## Cu4InSb [F-43m], neutral indium on the copper site, 24-atom simulation cell, with respect to the elemental phases
r²SCAN+rVV10+SOC results
remark: doubtful
defect formation energy: 0.33 eV